Simulation summary

[MACE-MPA-0 (machine-learned potential)] ordered In0.5Ga0.5P (Pmn21): E_f = -0.31 eV per atom